Computed values

Crystal & Symmetry & Theory & Result \\
\hline
ordered Hf0.25Ti0.75Ru & Pmmm & r2SCAN meta-GGA & resistivity × MFP, worst axis 18.1 ×10⁻¹⁶ Ω m² \\
Cs5Hg19 & I4/m & r2SCAN meta-GGA & resistivity × MFP, worst axis 72.5 ×10⁻¹⁶ Ω m² \\
Mg3InGa4 & Pmma & r2SCAN meta-GGA & resistivity × MFP, worst axis 11.6 ×10⁻¹⁶ Ω m² \\
La2Mg2Sb3 & C2/m & r2SCAN+rVV10 & resistivity × MFP, worst axis 85.9 ×10⁻¹⁶ Ω m²; current spin polarization 12 % \\
MgNbPt6 & P4/mmm & r2SCAN meta-GGA & resistivity × MFP, worst axis 20.5 ×10⁻¹⁶ Ω m² \\
Ca5Cu2Sn & I4/mcm & r2SCAN meta-GGA & resistivity × MFP, worst axis 52.7 ×10⁻¹⁶ Ω m² \\
Au7Zn3 & C2/m & r2SCAN meta-GGA & resistivity × MFP, worst axis 12.0 ×10⁻¹⁶ Ω m² \\
ScAuGa5 & P4/mmm & r2SCAN meta-GGA & resistivity × MFP, worst axis 21.2 ×10⁻¹⁶ Ω m² \\
Rh2PdSn & I4/mmm & r2SCAN meta-GGA & resistivity × MFP, worst axis 9.78 ×10⁻¹⁶ Ω m²; current spin polarization 25 % \\
Ca2PtIn3 & P63/mmc & r2SCAN meta-GGA & resistivity × MFP, worst axis 22.6 ×10⁻¹⁶ Ω m² \\
MnCu6Ge2 & C2/m & r2SCAN meta-GGA & resistivity × MFP, worst axis 18.9 ×10⁻¹⁶ Ω m² \\
CoIrPt14 & Amm2 & r2SCAN meta-GGA & resistivity × MFP, worst axis 12.7 ×10⁻¹⁶ Ω m²; current spin polarization 1 % \\
La2Cu4GaSn3 & P-4m2 & r2SCAN meta-GGA & resistivity × MFP, worst axis 23.3 ×10⁻¹⁶ Ω m² \\
MgMn6As4 & P-6m2 & r2SCAN meta-GGA & resistivity × MFP, worst axis 51.1 ×10⁻¹⁶ Ω m²; current spin polarization 21 % \\
NbMnAl2 & P4/mmm & r2SCAN meta-GGA & resistivity × MFP, worst axis 16.9 ×10⁻¹⁶ Ω m²; current spin polarization 4 % \\
Tl2Ag2F7 & Cmmm & r2SCAN meta-GGA & resistivity × MFP, worst axis 152 ×10⁻¹⁶ Ω m² \\
Cr2RuIr5 & Amm2 & r2SCAN meta-GGA & resistivity × MFP, worst axis 8.50 ×10⁻¹⁶ Ω m²; current spin polarization 36 % \\
ordered Hf1.5Ti0.5SnC & P3m1 & r2SCAN meta-GGA & resistivity × MFP, worst axis 30.7 ×10⁻¹⁶ Ω m² \\
Mg2Au5Ga & I4/mmm & r2SCAN meta-GGA & resistivity × MFP, worst axis 12.9 ×10⁻¹⁶ Ω m² \\
ScPdZn & Cmcm & r2SCAN meta-GGA & resistivity × MFP, worst axis 14.0 ×10⁻¹⁶ Ω m² \\
Ca2Rh5GaB2 & P4/mbm & r2SCAN meta-GGA & resistivity × MFP, worst axis 23.5 ×10⁻¹⁶ Ω m² \\
Zr2Co & Pnma & r2SCAN meta-GGA & resistivity × MFP, worst axis 30.7 ×10⁻¹⁶ Ω m² \\
Mg7Bi3N2 & Cmmm & r2SCAN+rVV10 & resistivity × MFP, worst axis 28.7 ×10⁻¹⁶ Ω m² \\
Ru3S8 & R-3 & r2SCAN meta-GGA & resistivity × MFP, worst axis 32.3 ×10⁻¹⁶ Ω m² \\
TiFePd14 & P4/mmm & r2SCAN meta-GGA & resistivity × MFP, worst axis 14.1 ×10⁻¹⁶ Ω m²; current spin polarization 4 % \\
Au3AlSn & C2/m & r2SCAN meta-GGA & resistivity × MFP, worst axis 18.0 ×10⁻¹⁶ Ω m² \\
V3Ni4Pt4 & Immm & r2SCAN meta-GGA & resistivity × MFP, worst axis 50.8 ×10⁻¹⁶ Ω m²; current spin polarization 17 % \\
FeRhAl2 & P4/mmm & r2SCAN meta-GGA & resistivity × MFP, worst axis 19.6 ×10⁻¹⁶ Ω m² \\
TiPd12Au3 & P4/mmm & r2SCAN meta-GGA & resistivity × MFP, worst axis 13.5 ×10⁻¹⁶ Ω m²; current spin polarization 5 % \\
Ir3Zn5 & Cmmm & r2SCAN meta-GGA & resistivity × MFP, worst axis 17.0 ×10⁻¹⁶ Ω m² \\
Rh3Bi2Se2 & C2/m & r2SCAN meta-GGA & resistivity × MFP, worst axis 53.1 ×10⁻¹⁶ Ω m² \\
Ba7PdAg4 & Cm & r2SCAN meta-GGA & resistivity × MFP, worst axis 49.3 ×10⁻¹⁶ Ω m² \\